Calculated properties

InZnRhZr(110) [F$\bar{4}$3m, No. 216] (t$_{film}$ = 6.9 Å) was studied in r²SCAN+SOC, where its work function equals 4.16 eV.